Simulation summary

We ran DFT (r2SCAN) on a Si DB with three C nearest neighbours near the interface of SiO2/4H-SiC, polar faces (0.8 Å into the 4H-SiC from interface 1, the Si face, (0001), of 4H-SiC against SiO2, total charge 0, reaction: Si-H + H′2 → Si-H′ + HH′) (remark: one path at one site in one model; an end point may not be fully relaxed; the reactants have a lower arrangement; the products have a lower arrangement; the same calculation in HSE06 missed its lab check) and found that its reaction energy (negative = exothermic) is 0.00 eV. When a dangling orbital on arsenic back-bonded to two Ga atoms close to where Al2O3 meets the As-terminated (001) face of GaAs (0.7 Å into the GaAs from interface 1, the upper As-terminated (001) face of GaAs against Al2O3, total charge -1, reaction: As-H + H in a bond of the channel → bare As + H2) is calculated with hybrid DFT (HSE06) (remark: one path at one site in one model; the bonds that change differ from those named; the H2 is bound to the site; an end point may not be fully relaxed; the path dips below its end; not checked against measurements), the reaction energy (negative = exothermic) is 1.06 eV. When a regular Si-Si bond near the interface of SiO2 on Si0.75Ge0.25(001) strained to Si (1.5 Å into the Si0.75Ge0.25 from interface 1, total charge 0, reaction: Si-Si + H2O → Si-OH + H-Si) is calculated with RPBE (remark: one path at one site in one model; not checked against measurements), the reaction energy (negative = exothermic) is 0.17 eV.